{"compound": "ZrSe2", "space_group": "P42/nmc", "method": "DFT-PBEsol", "ΔE_f [eV atom⁻¹]": -1.1}
{"compound": "B4N3Sb", "space_group": "No. 44", "method": "DFT (LDA)", "remark": "doubtful: it includes the strain energy of another functional's geometry", "ΔE_f [eV atom⁻¹]": 0.0}
{"compound": "InAlN2", "space_group": "I-42d", "method": "PET-OMat-S (machine-learned potential)", "ΔE_f [eV atom⁻¹]": -0.7}
{"compound": "MgNiCr4O8", "space_group": "F-43m", "method": "SCAN", "remark": "doubtful: it includes the strain energy of another functional's geometry", "ΔE_f [eV atom⁻¹]": -2.4}
{"compound": "Mn5Na8O10", "space_group": "No. 8", "method": "PBE+U", "ΔE_f [eV atom⁻¹]": -1.7}
{"compound": "CaHfAu2Sn4", "space_group": "P4/mmm", "method": "rev-vdW-DF2", "ΔE_f [eV atom⁻¹]": -0.3}
{"compound": "Li2NbO6Sb", "space_group": "No. 123", "method": "DFT-PBEsol", "ΔE_f [eV atom⁻¹]": -2.0}
{"compound": "MgCdTe2", "space_group": "Pmn21", "method": "vdW-DF", "remark": "doubtful: it includes the strain energy of another functional's geometry", "ΔE_f [eV atom⁻¹]": -0.7}
{"compound": "K5CoP2", "space_group": "P63/mmc", "method": "DFT-PBE", "ΔE_f [eV atom⁻¹]": -0.2}
{"compound": "AlB3N2Sb2", "space_group": "No. 160", "method": "DFT-PBEsol", "ΔE_f [eV atom⁻¹]": 0.2}
{"compound": "CeCuSn", "space_group": "No. 186", "method": "DFT-r2SCAN", "remark": "doubtful: it includes the strain energy of another functional's geometry", "ΔE_f [eV atom⁻¹]": -0.5}
{"compound": "N4Nb3Zr", "space_group": "No. 221", "method": "MACE-MPA-0 (machine-learned potential)", "ΔE_f [eV atom⁻¹]": -1.1}
{"compound": "PbSe2SnTe", "system": "free-standing 2D crystal", "method": "optB86b-vdW", "remark": "doubtful: it includes the strain energy of another functional's geometry", "ΔE_f [eV atom⁻¹]": -0.2}
{"compound": "Co2Mg2O5Zn", "space_group": "No. 1", "method": "PBE+U", "ΔE_f [eV atom⁻¹]": -2.1}
{"compound": "Janus SnSSe", "space_group": "P3m1", "method": "LAK", "remark": "doubtful: it includes the strain energy of another functional's geometry", "ΔE_f [eV atom⁻¹]": -0.4}
{"compound": "ordered MgS0.25Se0.25Te0.5", "space_group": "No. 160", "method": "DFT-PBEsol", "ΔE_f [eV atom⁻¹]": -1.0}
{"compound": "Cu5NiSn2", "space_group": "Amm2", "method": "DFT-r2SCAN", "ΔE_f [eV atom⁻¹]": 0.0}
{"compound": "WMoS2Se2", "space_group": "P-6m2", "method": "PET-OMAD-S+D3(BJ) (machine-learned potential)", "ΔE_f [eV atom⁻¹]": -0.9}
{"compound": "S4Te4VW3", "space_group": "No. 6", "method": "r²SCAN+D3(BJ)", "ΔE_f [eV atom⁻¹]": -0.5}
{"compound": "Mo3ReS8", "space_group": "No. 6", "method": "PBE+D3(BJ)", "ΔE_f [eV atom⁻¹]": -0.9}
{"compound": "elpasolite Cs2LiLaCl6", "space_group": "Fm-3m", "method": "DFT-r2SCAN", "ΔE_f [eV atom⁻¹]": -2.5}
{"compound": "AlBNP", "space_group": "No. 156", "method": "DFT-PBEsol", "ΔE_f [eV atom⁻¹]": -0.8}
{"compound": "BaLi4N2", "space_group": "No. 141", "method": "DFT-PBE", "ΔE_f [eV atom⁻¹]": -0.4}
{"compound": "CuOTl", "space_group": "No. 63", "method": "DFT (LDA)", "ΔE_f [eV atom⁻¹]": -0.5}
{"compound": "OsPTi", "space_group": "No. 189", "method": "DFT-PBEsol", "ΔE_f [eV atom⁻¹]": -0.9}
{"compound": "GeO8Ti2Zr", "space_group": "No. 44", "method": "DFT-PBE", "ΔE_f [eV atom⁻¹]": -2.7}
{"compound": "F6Rb2TlV", "space_group": "No. 2", "method": "PBE+U", "ΔE_f [eV atom⁻¹]": -3.0}
{"compound": "TiNbSi4", "space_group": "F222", "method": "DFT-r2SCAN", "remark": "doubtful: it includes the strain energy of another functional's geometry", "ΔE_f [eV atom⁻¹]": -0.5}
{"compound": "CdIn", "space_group": "No. 221", "method": "LAK", "remark": "doubtful: it includes the strain energy of another functional's geometry", "ΔE_f [eV atom⁻¹]": 0.1}
{"compound": "MnPd3SiGe", "space_group": "Pnma", "method": "DFT-PBE", "ΔE_f [eV atom⁻¹]": -0.5}
{"compound": "Sn2GeC", "space_group": "Pm", "method": "DFT-PBE", "ΔE_f [eV atom⁻¹]": 0.5}
{"compound": "6H-silicon carbide", "system": "initially P63mc", "observed": "formation enthalpy = -0.338 eV/atom (6H, 298 K)", "method": "DFT-r2SCAN", "remark": "doubtful: it includes the strain energy of another functional's geometry", "ΔE_f [eV atom⁻¹]": -0.4}